DFT results

Compound, Space group, Case, Theory, Remark, Result
orthorhombic NiGe (010), #62, 6.9 Å thick layer, DFT-PBEsol, -, electronic density of states near the Fermi level (within about 0.2 eV) 0.469 states/eV per atom
MoAlB MAB phase (001), -, 7.7 Å thick layer, DFT-r2SCAN, -, electronic density of states near the Fermi level (within about 0.2 eV) 0.455 states/eV per atom
SnCu, -, "(10-10) film, about 7 Å thick, with Al for the outermost Sn", DFT-PBE, -, electronic density of states near the Fermi level (within about 0.2 eV) 0.439 states/eV per atom
PdNb2S3Se3, #8, "two-dimensional (2D) nanosheet, 2-layer", r2SCAN+D3(BJ), -, electronic density of states near the Fermi level (within about 0.2 eV) 0.153 states/eV per atom
TiW (100), #65, 7.8 Å thick layer, DFT-r2SCAN, -, electronic density of states near the Fermi level (within about 0.2 eV) 1.207 states/eV per atom
Pd2Ni3, C2/m, "(001) surface, 16.4 Å film", DFT-PBE, -, electronic density of states near the Fermi level (within about 0.2 eV) 1.593 states/eV per atom; spin polarization near the Fermi level -79.17 %; largest on-site spin moment 0.869 μ_B
fcc Sc (111), -, 5.4 Å thick layer, DFT (LDA), -, electronic density of states near the Fermi level (within about 0.2 eV) 2.388 states/eV per atom
ordered TiSi0.5Ge0.5, #187, -, DFT-r2SCAN, doubtful, electronic density of states near the Fermi level (within about 0.2 eV) 0.349 states/eV per atom
La, -, "(0001)-oriented film, roughly 9 angstroms thick", DFT-PBEsol, "doubtful: the average over energy may be far from the value at the Fermi level itself, and can even change the other way", electronic density of states near the Fermi level (within about 0.2 eV) 2.470 states/eV per atom
1T-CrTe2, #164, "two-dimensional (2D) nanosheet, layer count 1", DFT (LDA), -, electronic density of states near the Fermi level (within about 0.2 eV) 0.636 states/eV per atom; spin polarization near the Fermi level 67.47 %; largest on-site spin moment 3.190 μ_B
SrBi3, Pm-3m, -, vdW-DF-cx, doubtful, electronic density of states near the Fermi level (within about 0.2 eV) 0.480 states/eV per atom; mean Fermi speed 9.312 10⁵ m/s
cementite-type Pd3P (010), -, 3.7 Å thick layer, DFT-r2SCAN, -, electronic density of states near the Fermi level (within about 0.2 eV) 0.770 states/eV per atom
Sn2WCrS8, #25, "two-dimensional (2D) nanosheet, 2-layer", DFT-r2SCAN, -, electronic density of states near the Fermi level (within about 0.2 eV) 0.396 states/eV per atom
hcp Ir (10-10), #194, 14.1 Å thick layer, WC, -, electronic density of states near the Fermi level (within about 0.2 eV) 1.307 states/eV per atom
TiS2, #164, -, DFT (LDA), -, electronic density of states near the Fermi level (within about 0.2 eV) 0.206 states/eV per atom; mean Fermi speed 3.570 10⁵ m/s
ordered Zr0.5Ti0.5N (10-10), #166, 3.6 Å thick layer, DFT-PBEsol, -, electronic density of states near the Fermi level (within about 0.2 eV) 0.707 states/eV per atom
NbSe2, #194, "two-dimensional (2D) nanosheet, layer count 1", RPBE, -, electronic density of states near the Fermi level (within about 0.2 eV) 0.871 states/eV per atom
CuAs2, #58, -, PW91, -, electronic density of states near the Fermi level (within about 0.2 eV) 0.429 states/eV per atom
LiRh2As (110), #225, 10.3 Å thick layer, BLYP, -, electronic density of states near the Fermi level (within about 0.2 eV) 0.494 states/eV per atom
ThRu2Ge2, #139, -, r2SCAN+rVV10, -, electronic density of states near the Fermi level (within about 0.2 eV) 0.439 states/eV per atom
FeSi-type CrSi (001), -, 4.5 Å thick layer, DFT-r2SCAN, doubtful, electronic density of states near the Fermi level (within about 0.2 eV) 0.466 states/eV per atom
layered LiMoO2 (11-20), #166, 8.3 Å thick layer, LDA (VWN), -, electronic density of states near the Fermi level (within about 0.2 eV) 0.341 states/eV per atom
IrCu, P-6m2, "(11-20) surface, 8.0 Å film", DFT-PBEsol, -, electronic density of states near the Fermi level (within about 0.2 eV) 1.078 states/eV per atom
AlSb (100), #119, 10.9 Å thick layer, DFT (LDA), -, electronic density of states near the Fermi level (within about 0.2 eV) 0.428 states/eV per atom